DFT results

| formula | case | method | remark | result |
|---|---|---|---|---|
| reaction Zn(N(CH3)2)(C2H5)* → Zn(C2H5)* + N(CH3)2* on Mo(110) | - | harmonic transition-state theory on rev-vdW-DF2 | this method missed its lab check on barriers; only an estimate, as no saddle converged | log10 of the forward rate coefficient in s⁻¹ at 200 °C 10.5; log10 of the forward rate coefficient in s⁻¹ at 300 °C 10.7; log10 of the forward rate coefficient in s⁻¹ at 400 °C 10.9; log10 of the backward rate constant in site⁻¹ s⁻¹ at 300 °C and unit coverages 6.8; log10 of the probability of reaction per surface impingement from the gas at 300 °C 0.0 |
| HCHO* → HCO* + H* on Ir(111) already carrying 13.6 × 10¹⁴ F adatoms/cm² | 1.03 nm² cell | harmonic transition-state theory on r²SCAN+rVV10//rev-vdW-DF2 | the same calculation in rev-vdW-DF2 missed its lab check on clean surfaces' barriers | log10 of the forward rate coefficient in s⁻¹ at 200 °C 7.0; log10 of the forward rate coefficient in s⁻¹ at 300 °C 7.9; log10 of the forward rate coefficient in s⁻¹ at 400 °C 8.5; log10 of the backward rate constant in site⁻¹ s⁻¹ at 300 °C and unit coverages 4.4 |